We ran r2SCAN+rVV10 on the reaction Ru(cymene)(chd) → Ru(chd)* + cymene* (Ru(cymene)(chd) = (1,3-cyclohexadiene)(p-cymene)ruthenium) at a full inhibitor layer of bis(dimethylamino)dimethylsilane (bound by SiMe2(NMe2)2 → SiC4H12N* + C2H6N*; 1.1 per nm²), less one molecule per cell, on clean TiN(100) (surface cell area 1.78 nm²) (remark: not checked against measurements; from a constrained structure, not a true saddle) and found that its transition-state energy (relative to the separated reactants) is 0.97 eV and its activation barrier (from the adsorbed state) is 2.33 eV.
When the reaction CoCp2 → C10H9Co* + H* (by C-H scission; CoCp2 = bis(cyclopentadienyl)cobalt) at a full inhibitor layer of butanethiol (bound by BuSH → C4H9S* + ½ H2; 5.7 per nm²) on bare Ru(0001) surface (surface cell area 1.57 nm²) is calculated with rev-vdW-DF2//r2SCAN+rVV10 (remark: not checked against measurements; a structure isn't fully relaxed; from a constrained structure, not a true saddle; the inhibitors move aside, over an unknown barrier), the transition-state energy (relative to the separated reactants) is 4.58 eV, the activation barrier (from the adsorbed state) is 5.12 eV and the shift of the transition-state energy by the inhibitor (inhibited less uninhibited surface, each at its best site) is 6.02 eV.
We ran HSE06-D3(BJ)//r2SCAN+rVV10 on the reaction Ru(tmm)(CO)3 → Ru(tmm)(CO)2* + CO (Ru(tmm)(CO)3 = tricarbonyl(trimethylenemethane)ruthenium) on bare amorphous HfO2 (1.19 nm² cell) (remark: r2SCAN+rVV10 missed its lab check on barriers; one patch of a glass that a learned potential made) and found that its transition-state energy (relative to the separated reactants) is 0.23 eV.
When the reaction [C2H3O2]* + MoO2(acac)2 → acac* + [C2H3O2]MoO2(acac)* (MoO2(acac)2 = bis(acetylacetonato)dioxomolybdenum) at a full inhibitor layer of acetic acid (bound by AcOH → C2H3O2* + ½ H2; 7.4 per nm²), less one molecule per cell, on bare W(110) (1.48 nm² cell) is calculated with r2SCAN+rVV10 (remark: not checked against measurements; from a constrained structure, not a true saddle; its electronic state is in doubt), the transition-state energy (relative to the separated reactants) is 5.86 eV and the activation barrier (from the adsorbed state) is 6.65 eV.
We ran rev-vdW-DF2//r2SCAN+rVV10 on the reaction HfCl4 → HfCl3* + Cl* at a full inhibitor layer of 1,2-ethanedithiol (bound by ethanedithiol → C2H5S2* + ½ H2; 6.1 per nm²), less one molecule per cell, on bare Cu(111) surface (surface cell area 1.48 nm²) (remark: not checked against measurements; a surface atom is drawn up, over an unknown barrier; an unconfirmed saddle; the reference layer relaxed to a lower form) and found that its transition-state energy (relative to the separated reactants) is 0.78 eV, its activation barrier (from the adsorbed state) is 1.89 eV and its shift of the transition-state energy by the inhibitor (inhibited less uninhibited surface, each at its best site) is 1.42 eV.